{"compound": "KClF6", "space_group": "No. 166", "method": "vdW-DF3-opt1", "remark": "doubtful", "electron effective mass m* [m_0]": 1.95}
{"compound": "C6H8N10O10", "space_group": "No. 2", "system": "ε_biax = +1% in the (001) plane", "method": "r2SCAN+D3(BJ)", "electron effective mass m* [m_0]": 4.27}
{"compound": "Sr3Pb2O7", "space_group": "No. 63", "method": "r2SCAN", "electron effective mass m* [m_0]": 0.55}
{"compound": "C10H8N2S2", "space_group": "No. 14", "system": "pressure: 1 GPa", "method": "r2SCAN+D3(BJ)", "electron effective mass m* [m_0]": 1.38}
{"compound": "C2HgN2S2", "space_group": "No. 12", "method": "r2SCAN+D3(BJ)", "electron effective mass m* [m_0]": 0.92}
{"compound": "Ag2CuF4", "space_group": "No. 64", "system": "ε_biax = +1% in the (001) plane", "method": "r2SCAN", "electron effective mass m* [m_0]": 0.52}
{"compound": "GaVO4", "space_group": "No. 30", "method": "HSE06", "remark": "doubtful", "electron effective mass m* [m_0]": 2.77}
{"compound": "TiRuAl2", "space_group": "F-43m", "system": "+2.25% biaxial strain in the (111) plane", "method": "GLLB-SC", "electron effective mass m* [m_0]": 0.43}
{"compound": "BSb", "space_group": "No. 136", "method": "HSE06", "electron effective mass m* [m_0]": 0.34}
{"compound": "C10H10O4Se2", "space_group": "No. 2", "system": "lattice fixed to that of C10H10O4S2", "method": "r2SCAN+D3(BJ)", "remark": "doubtful", "electron effective mass m* [m_0]": 1.50}
{"compound": "N3I", "space_group": "No. 36", "system": "pressure: 4 GPa", "method": "HSE06+D3", "electron effective mass m* [m_0]": 3.06}
{"compound": "LiAgPb2S3", "space_group": "No. 8", "method": "rMS-RPBEl", "electron effective mass m* [m_0]": 0.26}
{"compound": "In7As4Sb3", "space_group": "R3", "method": "HSE06", "electron effective mass m* [m_0]": 0.02}
{"compound": "CaSnC2O6", "space_group": "No. 148", "system": "ε_biax = +3% in the (0001) plane", "method": "MGGAC", "remark": "doubtful", "electron effective mass m* [m_0]": 1.51}
{"compound": "NaLiLuSbS4", "space_group": "P2/m", "method": "HSE06", "electron effective mass m* [m_0]": 0.41}
{"compound": "Pb3ZnSe4", "space_group": "R-3m", "method": "r2SCAN", "electron effective mass m* [m_0]": 0.22}
{"compound": "Cs2InCrBr6", "space_group": "No. 225", "method": "HSE06", "remark": "not the ground state", "electron effective mass m* [m_0]": 0.36}
{"compound": "CSe2", "space_group": "P42/mnm", "system": "at 2 GPa", "method": "optB86b-vdW", "remark": "doubtful", "electron effective mass m* [m_0]": 0.74}
{"compound": "scheelite-type SrMoO4", "space_group": "I41/a", "method": "GLLB-SC", "electron effective mass m* [m_0]": 3.23}
{"compound": "WS2", "space_group": "P-6m2", "system": "at 1.5 GPa", "method": "LDA+SOC", "electron effective mass m* [m_0]": 0.52}
{"compound": "chalcopyrite ZnGeP2", "system": "ε_biax = -1.5% in the (110) plane", "method": "vdW-DF2", "electron effective mass m* [m_0]": 0.05}
{"compound": "PbBiSbB2O7", "space_group": "No. 146", "method": "TASK", "electron effective mass m* [m_0]": 0.64}
{"compound": "MgBeSi2As4", "space_group": "No. 82", "system": "-3% biaxial (001) strain at constant perpendicular cell length", "method": "HSE06", "remark": "doubtful", "electron effective mass m* [m_0]": 0.33}
{"compound": "Sr2AlNbO6", "space_group": "No. 225", "system": "+2.25% biaxial (111) strain at constant perpendicular cell length", "method": "r2SCAN", "remark": "doubtful: the result may have an error that comes from the set-up or the analysis", "electron effective mass m* [m_0]": 1.02}
{"compound": "half-Heusler TiPtGe", "space_group": "F-43m", "system": "+1.5% uniaxial strain along [110], other dimensions held", "method": "PBEsol", "remark": "doubtful", "electron effective mass m* [m_0]": 0.55}
{"compound": "CuNbO3", "space_group": "No. 148", "method": "EV93", "electron effective mass m* [m_0]": 2.63}
{"compound": "Zn2OS", "space_group": "I-42d", "method": "PBEsol", "electron effective mass m* [m_0]": 0.15}
{"compound": "K2BaMnV2O8", "space_group": "No. 164", "system": "+2% biaxial (11-20) strain at constant perpendicular cell length", "method": "EV93", "electron effective mass m* [m_0]": 1.94}
{"compound": "C16H12N2O8PtS4", "space_group": "No. 2", "system": "pressure: 6 GPa", "method": "HISS+SOC", "electron effective mass m* [m_0]": 0.97}
{"compound": "ST12 Ge", "measured": "Ge (Fd-3m): electron mass 0.082 m_e (light electrons (smaller of two masses))", "method": "PBEsol", "electron effective mass m* [m_0]": 0.07}
{"compound": "Si3Ge5O16", "space_group": "No. 1", "method": "r2SCAN", "electron effective mass m* [m_0]": 0.45}
{"compound": "PbCl2-type CdF2", "measured": "CdF2 (Fm-3m): electron mass 0.4 m_e", "method": "r2SCAN", "electron effective mass m* [m_0]": 0.36}